r²SCAN run on LaAlO3 (C2/c) finished: mean Bader basin volume (La) = 18.6 Å³, mean Bader basin volume (Al) = 3.6 Å³, mean Bader basin volume (O) = 16.7 Å³
r²SCAN+U run on PbCuAs2O7 (#14) finished: nearest neighbours (As–O) = 1.66 Å, nearest neighbours (Cu–O) = 1.96 Å, nearest neighbours (Pb–O) = 2.49 Å
r²SCAN run on Hf5PdSb3 (#193) finished: absorption of a small sphere in water (400 to 700 nm) = 15 μm²/μm³, absorption of a small sphere in water (700 to 1350 nm) = 5.0 μm²/μm³
r²SCAN+rVV10 run on K3PmSb2Te6 (C2/m) finished: electron mass (along b) = 0.36 m_e, electron mass (along a) = 0.38 m_e, electron mass (normal to the ab plane) = 3.8 m_e